Calculations on KTeF5 in Pbcm with r²SCAN yield a mean Bader charge on potassium atoms of 0.92 e, a mean Bader charge on tellurium atoms of 2.76 e and a mean Bader charge on fluorine atoms of -0.74 e.
With r2SCAN+rVV10, we obtain for OSeSr2 in P21/c a CBM effective mass of 0.38 mₑ.
Calculations on CuGeY2 in Amm2 with r²SCAN yield a G of 49.9 GPa, a Young's modulus of 123 GPa, a Poisson's coefficient ν of 0.24, a ρ_calc of 5.77 g/cm3, a modulus of hydrostatic compression of 77.7 GPa and a universal anisotropic index of 0.19.
Calculations on AgCu5P in P4/mmm with r²SCAN yield a C11 of 187 GPa, a C12 of 94.1 GPa, a C13 of 121 GPa, a C33 of 173 GPa, a C44 of 32.7 GPa and a C66 of 36.5 GPa.
With r²SCAN, we obtain for Co2CrW in P4/mmm an abs. cross section per particle volume (small sphere in water, 400–700 nm) of 8.0 μm²/μm³ and an abs. cross section per particle volume (small sphere in water, 700–1350 nm) of 2.8 μm²/μm³.
With HSE, we obtain for F5O2Zn2 in Cmmm a calculated smallest direct gap of 0.69 eV.
Calculations on Sr2Au7Ga in P-4m2 with r²SCAN yield an abs. cross section per particle volume (small sphere in water, 400–700 nm) of 30 μm²/μm³ and an abs. cross section per particle volume (small sphere in water, 700–1350 nm) of 5.0 μm²/μm³.
Calculations on PdRhScZr in F-43m with r²SCAN yield an interband ε_2 at 3 eV of 8.0 and an interband ε_2 at 5 eV of 13.
With r²SCAN, we obtain for CuNi7Rh2 in P-1 a shortest Ni–Ni distance of 2.49 angstrom, a nearest-neighbour bond length d(Ni–Rh) of 2.50 angstrom and a nearest-neighbour bond length d(Ni–Cu) of 2.51 angstrom.
With r²SCAN, we obtain for InNY3 in P63/mmc a volume of 23.0 Å³/atom.
With r2SCAN+U shifted to the HSE06 gap, we obtain for MnTiO3 in P-1 a long-wavelength refractive index of 2.26, an ε_inf of 5.09, a n(589 nm) of 2.38, an optical birefringence (λ → ∞) of 0.232, a 589 nm birefringence of 0.284 and an Abbe value of 12. When MnTiO3 (pyrophanite) is measured, the refractive index is 2.48 (at 589 nm, anisotropic crystal). When MnTiO3 (pyrophanite, R-3) is measured, the size of the birefringence is 0.27 (at 589 nm).
Calculations on CuErS2 in Pnma with r²SCAN yield an energy separation ΔE to the next valence band of 0.02 eV.
With r²SCAN, we obtain for Y(CH3ON)2(HCO2)3 in C2 a C44 of 13.1 GPa, a C55 of 11.3 GPa, a C66 of 23.0 GPa, a C15 of 1.0 GPa, a C25 of -0.8 GPa and a C35 of -2.1 GPa.
With r2SCAN+rVV10, we obtain for AsRb3Se16 in Fd-3 a mean Bader charge on rubidium atoms of 0.82 e, a mean Bader charge on arsenic atoms of 0.58 e and a mean Bader charge on selenium atoms of -0.19 e.
With r²SCAN, we obtain for rock-salt ScSe in Fm-3m an interband ε_2 at 0.5 eV of 5.7, an interband ε_2 at 0.75 eV of 2.5, an interband ε_2 at 1 eV of 2.3, an interband ε_2 at 1.25 eV of 2.1, an interband ε_2 at 1.5 eV of 2.3 and an interband ε_2 at 2 eV of 2.0.
With r2SCAN+rVV10 shifted to the HSE06 gap, we obtain for RbBeCl3 in C2/m a refractive index at 589 nm in a direction 43° from the a axis of 1.65, a refractive index (589 nm, 44° from c) of 1.67 and a refractive index at 589 nm for light polarized along b of 1.67.